First-principles data

Within DFT-r2SCAN, orthorhombic Sn$_2$CoSc$_8$ (space group Immm) is found to have a principal component of the electric field gradient at the cobalt site of 5.03 ×10²¹ V/m², an asymmetry parameter η of the Co EFG tensor of 0.43, a Co quadrupolar coupling constant C$_Q$ (absolute value) of 51.1 MHz, a highest ν$_{NQR}$(Co) of 10.7 MHz, a principal component of the electric field gradient at the tin site of -4.83 ×10²¹ V/m² and an asymmetry parameter η of the Sn EFG tensor of 0.03.

orthorhombic Cu$_2$MgSr$_2$ (space group Immm) was studied in DFT-r2SCAN, where its principal component of the electric field gradient at the strontium site equals 2.66 ×10²¹ V/m², its asymmetry parameter η of the Sr EFG tensor equals 0.12, its Sr quadrupolar coupling constant C$_Q$ (absolute value) equals 19.7 MHz, its highest ν$_{NQR}$(Sr) equals 3.27 MHz, its principal component of the electric field gradient at the magnesium site equals 1.05 ×10²¹ V/m² and its asymmetry parameter η of the Mg EFG tensor equals 0.68.

V5Ge (space group Cmmm) was studied in DFT-r2SCAN, where its principal component of the electric field gradient at the germanium site equals 4.85 ×10²¹ V/m², its asymmetry parameter η of the Ge EFG tensor equals 0.49, its Ge quadrupolar coupling constant C$_Q$ (absolute value) equals 23.0 MHz and its highest ν$_{NQR}$(Ge) equals 3.76 MHz.

Within DFT-r2SCAN, Ca4ZnIn3 (space group P4/mmm) is found to have a principal component of the electric field gradient at the zinc site of 1.67 ×10²¹ V/m², an asymmetry parameter η of the Zn EFG tensor of 0.00, a Zn quadrupolar coupling constant C$_Q$ (absolute value) of 4.91 MHz and a highest ν$_{NQR}$(Zn) of 1.47 MHz.

tetragonal GaNi$_4$Ti$_3$ (space group P4/mmm) was studied in DFT-r2SCAN, where its principal component of the electric field gradient at the nickel site equals -1.22 ×10²¹ V/m², its asymmetry parameter η of the Ni EFG tensor equals 0.83, its Ni quadrupolar coupling constant C$_Q$ (absolute value) equals 4.79 MHz, its highest ν$_{NQR}$(Ni) equals 2.66 MHz, its principal component of the electric field gradient at the gallium site equals 0.62 ×10²¹ V/m² and its asymmetry parameter η of the Ga EFG tensor equals 0.00.

Within DFT-r2SCAN, tetragonal AlTaY (space group P4/nmm) is found to have a principal component of the electric field gradient at the yttrium site of -4.65 ×10²¹ V/m², an asymmetry parameter η of the Y EFG tensor of 0.00, a principal component of the electric field gradient at the tantalum site of -3.70 ×10²¹ V/m², an asymmetry parameter η of the Ta EFG tensor of 0.00, a Ta quadrupolar coupling constant C$_Q$ (absolute value) of 283 MHz and a highest ν$_{NQR}$(Ta) of 60.7 MHz.

Within r2SCAN+U+rVV10, Rb2TlCrBr6 (space group P21/c) is found to have a principal component of the electric field gradient at the rubidium site of -1.88 ×10²¹ V/m², an asymmetry parameter η of the Rb EFG tensor of 0.19, a Rb quadrupolar coupling constant C$_Q$ (absolute value) of 6.06 MHz, a highest ν$_{NQR}$(Rb) of 3.05 MHz, a principal component of the electric field gradient at the thallium site of 2.34 ×10²¹ V/m² and an asymmetry parameter η of the Tl EFG tensor of 0.54.

Within DFT-r2SCAN, hexagonal AuCu$_6$Si (space group P-6m2) is found to have a principal component of the electric field gradient at the silicon site of -0.60 ×10²¹ V/m² and an asymmetry parameter η of the Si EFG tensor of 0.00.

Within DFT-r2SCAN, tetragonal InAgMg$_2$ (space group I4/mmm) is found to have a principal component of the electric field gradient at the indium site of -1.99 ×10²¹ V/m², an asymmetry parameter η of the In EFG tensor of 0.00, an In quadrupolar coupling constant C$_Q$ (absolute value) of 37.1 MHz and a highest ν$_{NQR}$(In) of 6.18 MHz.

monoclinic Ag$_7$SeS$_3$ (space group Cm) was studied in DFT-r2SCAN, where its principal component of the electric field gradient at the selenium site equals 6.87 ×10²¹ V/m² and its asymmetry parameter η of the Se EFG tensor equals 0.24.

Within DFT-r2SCAN, tetragonal Al$_8$Cu$_4$Ba (space group I4/mmm) is found to have a principal component of the electric field gradient at the barium site of 2.52 ×10²¹ V/m², an asymmetry parameter η of the Ba EFG tensor of 0.00, a Ba quadrupolar coupling constant C$_Q$ (absolute value) of 14.4 MHz, a highest ν$_{NQR}$(Ba) of 7.20 MHz, a principal component of the electric field gradient at the copper site of -2.10 ×10²¹ V/m² and an asymmetry parameter η of the Cu EFG tensor of 0.66.

monoclinic CoSn$_3$P$_4$O$_{16}$ (space group Pm) was studied in r2SCAN+U, where its principal component of the electric field gradient at the cobalt site equals 8.68 ×10²¹ V/m², its asymmetry parameter η of the Co EFG tensor equals 0.34, its Co quadrupolar coupling constant C$_Q$ (absolute value) equals 88.1 MHz and its highest ν$_{NQR}$(Co) equals 18.7 MHz.